At the DFT (PBEsol) level, FrCs2I3Br6 (C2/m) (on the lattice of FrCs2I3Cl6) shows an εs of 7.5.
At the DFT (r2SCAN) level, Mg2ScTaO6 (R3) shows an εs of 17.9.
At the DFT (PBEsol) level, BAsO4 (F-43m) (on the lattice of BNbO4) (remark: doubtful: two programs disagree under PBEsol) shows an εs of 15.0.
According to DFT (PBEsol), Ba3SrCa2S6 (No. 8) has an εs of 13.6.
At the DFT (r2SCAN) level, RbLiZnS2 (No. 15) (biaxially strained by +3% in the (100) plane) shows an εs of 9.6.
At the DFT (r2SCAN) level, ordered CuGaS0.5Se1.5 (No. 5) (remark: doubtful) shows an εs of 11.3.
At the DFT (PBEsol) level, AlGaSe5 (No. 82) (under 1 GPa) shows an εs of 20.8.
At the DFT (r2SCAN) level, YScO2H2 (No. 115) shows an εs of 20.1.
According to DFT (r2SCAN), Cs5H3F2 (No. 12) (biaxially strained by +1.2% in the (001) plane) has an εs of 9.1.
At the DFT (PBEsol) level, NaBeAs (No. 129) shows an εs of 13.6.
At the DFT (PBEsol) level, KMgAgTe2 (No. 119) shows an εs of 13.1.
According to DFT (PBEsol), Y2InCu3O6 (No. 12) (under 4 GPa) has an εs of 10.4.
According to r²SCAN+D3(BJ), Cd2Sc3InO8 (No. 166) (biaxially strained by -1.2% in the (0001) plane) has an εs of 13.1.
According to r²SCAN+D3(BJ), SrHfSi2O7 (Cmcm) has an εs of 9.0.
According to DFT (PBEsol), Ac4N2Se2O (No. 8) has an εs of 15.7.
According to DFT (r2SCAN), Ag2InF5 (Immm) has an εs of 9.4.
According to DFT (PBEsol), K3AuO2 (Ibam) has an εs of 9.5.
According to DFT (r2SCAN), Rb2CdGeS4 (No. 82) (using the K2CdGeS4 cell parameters) has an εs of 9.0.
According to DFT (r2SCAN), ordered Cs0.5Rb0.5LiZnO2 (No. 21) (-2% [001] uniaxial strain) has an εs of 12.4.
According to DFT (r2SCAN), K2MgGeS4 (No. 121) has an εs of 7.3.
According to DFT (r2SCAN), ordered LiInSe0.5S1.5 (No. 5) has an εs of 7.8.
According to DFT (PBEsol), GaAl2BN4 (No. 82) has an εs of 9.6.
According to r²SCAN+D4, KCl (Cmcm) has an εs of 3.6. In experiments on KCl (face-centered cubic, Fm-3m), the static permittivity is 4.68 (at 1 MHz).
At the DFT (r2SCAN) level, LiCu3TiTe4 (No. 215) (biaxially strained by +4.5% in the (111) plane) shows an εs of 10.0.